DD-PBE0 on HSE06 geometries predicts that Cu on Ge's site in diamond-cubic Ge [Fd-3m] (at the measured lattice, charge -1, spin 1, about C3v symmetry, nucleus: Ge with 4 Ge at 2.45 to 2.46 Å, 3.96 Å from the atom with the most spin, mean of 6 alike) (remark: the ground state is unsure; probably depends on the cell's size; sensitive to the k-mesh; rough, as it's sensitive to the k-mesh; the isotropic part lacks core polarization) has an isotropic ⁷³Ge hyperfine coupling a of -3.27 MHz and an axial ⁷³Ge hyperfine coupling b (A∥ = a + 2b) of -1.06 MHz.